* β-Ag2Te (P21/c): r2SCAN+rVV10 (remark: without spin-orbit coupling) theoretical E$_{gap}$ 0.00 eV; vs observed: band gap 0.02 eV
* Ti$_{5}$Ge$_{4}$ (#92): DFT-r2SCAN bulk modulus B 140 GPa